formula & symmetry & case & method & distance from the Si atom to its nearest neighbour, S (charge +2) [Å] & displacement of the Si atom from the lattice site (charge +2) [Å] \\
\hline
galena (PbS) & Fm-3m & Si on Pb's site & DD-RSH-CAM & 2.12 & 0.81 \\